We ran optB88-vdW//r²SCAN+rVV10 on the reaction O-H* + Ru(tmm)(CO)3 → O-Ru(CO)3(tmm·H)* (Ru(tmm)(CO)3 = tricarbonyl(trimethylenemethane)ruthenium) on amorphous SiO2 with 4.1 OH per nm² (1.45 nm² cell) (remark: r2SCAN+rVV10 missed its lab check on barriers; one patch of a glass that a learned potential made; the reference surface relaxed to a lower form; the slab has a lower form) and found that its ΔE‡ (from the adsorbed state) is 0.96 eV and its transition-state energy relative to the separated reactants is -0.10 eV.
When the reaction SiH2Cl2(g) → SiHCl2* + H* (dissociative adsorption; SiHCl2 goes to the Ge atom and H to the Si atom) at two bonded surface atoms (bare Si and bare Ge) on otherwise H-covered Si(110) (1.25 nm² cell) is calculated with HSE06-D3(BJ)//r²SCAN+rVV10 (remark: r2SCAN+rVV10 missed its lab check on barriers), the transition-state energy relative to the adsorbed state is 0.43 eV, the transition-state energy relative to the separated reactants is -0.15 eV, the reverse activation energy is 2.17 eV and the overall barrier height, largest energy difference between any state and a later, higher one is 0.43 eV.
When the reaction N-H* + SiH(NMe2)3 → N-SiH(NMe2)2* + HNMe2 (first ligand exchange) on dimerized silicon (100)-(2×1) whose dimers each carry one hydrogen atom and one NH$_2$ group, the latter always on the same side of the row (1.18 nm² supercell) is calculated with HSE06-D3(BJ)//r²SCAN+rVV10 with a ωB97M-V cluster correction (remark: r2SCAN+rVV10 missed its lab check on barriers), the transition-state energy above the adsorbed reactants is 1.32 eV, the transition-state energy relative to the separated reactants is 0.66 eV, the backward activation energy from the adsorbed product complex is 1.51 eV and the overall barrier for reaction and desorption, taken as the largest uphill energy difference from any earlier to any later state is 1.32 eV.
We ran r²SCAN+rVV10 on the etch step (*N)ZrF3 + HF(g) → *NH + ZrF4(g) (HF breaking the last Zr-N back bond; once the site has reacted with 2 HF; Zr in place of the reacting Si atom; the site also has a dative bond to *NH2) on NH$_2$/NH-terminated β-Si$_3$N$_4$(0001) (6.0 NH$_2$/nm², 6.0 NH/nm²) (1.50 nm² surface cell) (remark: this method missed its lab check on barriers; a lower adsorbed state, with the proton already passed, may exist) and found that its intrinsic activation barrier (referenced to the adsorbed reactants) is 0.95 eV.